DFT results

Within r2SCAN+U, the nickel titanium fluoride NiTiF$_{6}$ in Fm$\bar{3}$m, #225 is found to have a density of 3.18 g/cm³.